DFT results

crystal, symmetry, functional, remark, result
triclinic ordered KCaI2.5Br0.5, P1, DFT-r2SCAN, doubtful, hole mass (harmonic mean over directions) 1.497 m_e
trigonal HfZrSnS6, P312, DFT-r2SCAN, -, hole mass (harmonic mean over directions) 0.868 m_e
monoclinic Zn2Cd4Te5Se, Cm, DFT-r2SCAN, -, hole mass (harmonic mean over directions) 0.256 m_e; highest zone-centre vibration of the computed cell 195.7 cm⁻¹; energy of mixing from Cd6Te5Se and Zn6Te5Se in the Cm structure 7.757 meV/atom
orthorhombic Ga6NP5, Pmm2, DFT-r2SCAN, -, hole mass (harmonic mean over directions) 0.318 m_e
orthorhombic ordered Sn0.5Ge0.5S0.5Se0.5, Pmn21, r2SCAN+rVV10, -, hole mass (harmonic mean over directions) 0.484 m_e
monoclinic Ba2MgAl2As4, C2/m, HLE17, -, hole mass (harmonic mean over directions) 0.603 m_e
orthorhombic ordered Al0.5Ga0.5Sb0.75P0.25, Cmm2, DFT-r2SCAN, -, hole mass (harmonic mean over directions) 0.167 m_e; highest zone-centre vibration of the computed cell 373.6 cm⁻¹; energy of mixing from Ga4Sb3P and Al4Sb3P in the P-43m structure 3.584 meV/atom
tetragonal CaPbN2, I-42d, DFT-PBEsol, -, hole mass (harmonic mean over directions) 1.063 m_e